Computed values

Al3 Ga1 Sc2 [R-3m] was studied in DFT (r2SCAN), where its mean density of states in a window of roughly ±0.2 eV centred on EF equals 0.529 states/eV per atom, its arithmetic mean of the Voigt and Reuss shear moduli equals 75.75 GPa, its Hill-averaged Young's modulus equals 179.6 GPa, its c11 equals 196.0 GPa, its c12 equals 43.07 GPa and its c13 equals 47.38 GPa.

Within hybrid DFT (HSE06), VCr2AlB4 [Pmmm] is found to have a mean density of states in a window of roughly ±0.2 eV centred on EF of 0.240 states/eV per atom, an arithmetic mean of the Voigt and Reuss shear moduli of 221.3 GPa, a Hill-averaged Young's modulus of 522.6 GPa, a VRH Poisson's ratio of 0.181, a vL (polycrystal) of 10.20 km s⁻¹ and a speed of sound (shear waves, polycrystal) of 6.369 km s⁻¹.

C1 N1 Nb1 Zr1 [Pmma] (+1% (001) biaxial strain) was studied in LAK, where its mean density of states in a window of roughly ±0.2 eV centred on EF equals 0.242 states/eV per atom, its strain energy per atom equals 4.060 meV atom⁻¹ and its average in-plane stress (tensile positive) equals 5.779 GPa.

Mo1 Nb3 Si2 [Fmm2] was studied in DFT (r2SCAN), where its mean density of states in a window of roughly ±0.2 eV centred on EF equals 0.807 states/eV per atom.